compound & symmetry & system & method & remark & result \\
\hline
amorphous silicon oxycarbide with 9% C and without H, containing one interstitial Mo atom & - & charge state +3, E$_F$ at midgap, averaged over the lowest-energy site of each cell & DD-PBE0 on r²SCAN geometries & not checked against measurements; the glass is a bond-switching model & insertion energy relative to an isolated Mo atom 1.91 eV \\
porous organosilicate glass (SiCOH) with two methyl groups to three Si (modelled as Si27C18O45H54) & - & one CO molecule, at one cell's lowest site, centred 2.81 Å from the nearest atom of the undisturbed glass, closest contact C to H 2.84 Å & PBE0-D3(BJ) on r²SCAN+rVV10 geometries & not checked against measurements; the glass is a bond-switching model & solution energy (relative to the free gas, negative if bound) -0.25 eV \\
ScAl & Pm$\bar{3}$m & O bound to the Sc vacancy, O coordinated by 2 Al and 3 Sc, vacancy formation energy included, O from H$_2$O releasing H$_2$, removed Sc referenced to elemental Sc & DFT-r2SCAN & not checked against measurements; a site further from the vacancy may bind it more & E$_{sol}$ (no ZPE) -1.15 eV; heat of solution with zero-point correction -1.38 eV \\
interstitial Ba atom in amorphous hydrogenated silicon nitride, a-SiN:H, containing 20 at.% H & - & charge state +2, E$_F$ at midgap, averaged over the lowest-energy site of each cell & DFT-r2SCAN & not checked against measurements; the glass is a bond-switching model; the guest binds to a flaw of the glass in some cells & E$_{sol}$ vs. bulk Ba -1.53 eV; insertion energy relative to an isolated Ba atom -3.54 eV \\
amorphous SiO$_2$ with one added Sb atom & - & charge state +2, E$_F$ at midgap, averaged over the lowest-energy site of each cell & DD-PBE0 on r²SCAN geometries & not checked against measurements; a learned potential made the glass & insertion energy relative to an isolated Sb atom 1.49 eV \\
trinickel silicide (Ni$_3$Si) & Pm$\bar{3}$m & N interstitial defect (N$_{\mathrm{i}}$), most stable position, N coordination: 6 Ni, N source: N$_2$(g) & RPBE on rescaled r²SCAN geometries & not checked against measurements & E$_{sol}$ (no ZPE) 2.23 eV; impurity solution energy after r2SCAN zero-point correction 2.29 eV \\
hydrogenated amorphous silicon carbonitride (a-SiCN:H, 21 at.% H, Si$_{46}$N$_{32}$C$_{26}$H$_{28}$ cell) & - & one NH3 molecule, lowest-energy site in one cell, centered 1.57 Å from the nearest atom of the pristine glass, shortest H–H contact 1.62 Å & PBE0-D3(BJ) on r²SCAN+rVV10 geometries & not checked against measurements; the glass is a bond-switching model; bonds of the glass change; for the intact gas, which may also react with the glass & solution energy (relative to the free gas, negative if bound) -0.94 eV \\
an extra Zn atom in organosilicate glass (SiCOH) with two methyl groups to three Si & - & charge +1, Fermi level at mid-gap, mean over cells' lowest sites & DD-PBE0 on r²SCAN geometries & not checked against measurements; the glass is a bond-switching model & insertion energy relative to an isolated Zn atom 0.60 eV \\